Simulation summary

Compound & Symmetry & Functional & Remark & Energy relative to the I4mm phase [meV atom⁻¹] \\
\hline
TiNbSb & I4/mmm, tetragonal & vdW-DF3-opt1 & doubtful: it includes the strain energy of another functional's geometry & -67.59 \\
AuSnBi & F-43m, cubic & PET-OMat-S (machine-learned potential) & doubtful: it includes the strain energy of another functional's geometry & -80.74 \\